Calculated properties

| crystal | symmetry | case | theory | remark | result |
|---|---|---|---|---|---|
| quadruple perovskite SrFe4Cu3O12 | Im-3 | neutral Fe-on-Cu antisite, 40-atom cell, from the pure elements | BEEF-vdW | doubtful: it includes the strain energy of another functional's geometry | formation energy -1.04 eV |
| Sn2Si3C2Ge3 | I-4m2 | - | MACE-MPA-0 (machine-learned potential) | doubtful: it relaxed to a cell whose proportions differ from the given one's by over 8% | E_form 0.30 eV per atom |
| NiAu5 | - | (100)-oriented film, about 13 Å thick ({100} on the underlying tetragonal axes) | DFT-PBEsol | - | mean density of states in a window of roughly ±0.2 eV centred on E_F 0.557 states/eV per atom |
| NiAg3Cu2Al8 | Pm | - | mBEEF | doubtful: it includes the strain energy of another functional's geometry | E_form -0.16 eV per atom |